[r²SCAN on r²SCAN+rVV10 geometries] Ru(0001), with a quarter layer of O in hcp hollows (2×2), surface Ru atom (bonded to O and 9 Ru, and to 2 C and Ru of the adsorbate; 1.0 Å below the adsorbate-free surface's top heavy atom; one of 3 alike) beside intact adsorbed tricarbonyl(2,3-dimethylbutadiene)ruthenium, coverage 0.99 per nm² (remark: at best metastable, as a reacted form is lower): net Bader charge of the ruthenium atom in the ground state = 0.35 e, Bader charge on Ru in the core-hole state, including the charge of the hole = 0.03 e
[r²SCAN on r²SCAN+rVV10 geometries] bare RuAl(110) surface, surface Ru atom (bonded to H, 6 Al and 4 Ru, and to C and Ru of the adsorbate; 0.1 Å above the adsorbate-free surface's top heavy atom) beside intact adsorbed Ru(EtCp)2, coverage 1.00 per nm² (remark: partly dissociated, with a bond stretched by over 18%; at best metastable, as a reacted form is lower): net Bader charge of the ruthenium atom in the ground state = -1.44 e, Bader charge on Ru in the core-hole state, including the charge of the hole = -1.33 e